Calculated properties

Formula; Symmetry; System; Functional; Remark; E_form [eV]
Ru2PtGa3; P4/mmm, #123; neutral Ga on the Ru site (GaRu), 24-site supercell, all Δμ = 0 relative to the elemental phases; HSE06; doubtful: it includes the strain energy of another functional's geometry; 1.5